Calculated properties

Formula	Case	Functional	Remark	Result
gas-phase ligand exchange MoHCp(CO)3 + AlCl3 → MoCpCl(CO)3 + AlHCl2	-	transition-state theory with Eckart tunneling on PBE0-D3(BJ)//ωB97X-D3(BJ)	not checked against measurements	log10 of the rate constant in cm³ molecule⁻¹ s⁻¹ (100 °C, high-pressure limit) -25.5; log10 of the rate constant in cm³ molecule⁻¹ s⁻¹ (200 °C, high-pressure limit) -23.0; log10 of the rate constant in cm³ molecule⁻¹ s⁻¹ (300 °C, high-pressure limit) -21.5; log10 of the rate constant in cm³ molecule⁻¹ s⁻¹ (400 °C, high-pressure limit) -20.5
OH-terminated α-Al₂O₃(0001) with 15.3 bridging OH nm⁻²	band of the bend of CH bonded to two C and Ru (mixed with the C-C stretch of CH bonded to two C and Ru; umbrella of CH3 bonded to C; the highest in wavenumber of 5 such; 2 modes per cell) at the reacting site after the step O-H* + Ru(EtCp)2 → O-Ru(EtCp)* + EtCpH, cell area 1.4 nm²	rev-vdW-DF2	such values missed their lab check in r2SCAN+rVV10; the product may have lower forms	harmonic wavenumber (intensity-weighted mean) 1352 cm-1
a-In–Ga–Zn–O with cation ratio In:Ga:Zn = 3:2:1	O atom (bonded to 2 In, 1 Ga and 1 Zn; 3.55 Å from the defect) at interstitial H (charge -1; as H on metal; nearest metals Ga at 1.7 Å, In at 2.1 Å, In at 2.1 Å, In at 2.9 Å and Ga at 3.2 Å)	LAK on r2SCAN geometries	such values missed their lab check; a learned potential made the glass; usually not the lowest form at this charge	quadrupole coupling C_Q of ¹⁷O 2.56 MHz
a-Na₂Si₂O₅	reaction Na-O + H2 → Na-H + H-O of one molecule with one Na-O bond, single typical site, bond length 2.23 Å, first shell of target Na: 5 O, of leaving O: 1 Si and 3 Na, angles to the bond at O: 97°, 97°, 134°	r2SCAN+rVV10	a learned potential made the glass; other bonds change too; the attacked bond doesn't fully break	zero-point correction to the transition-state energy (relative to the free gas and the empty glass) 0.14 eV; zero-point correction to the reaction energy (from the free gas and the empty glass) 0.16 eV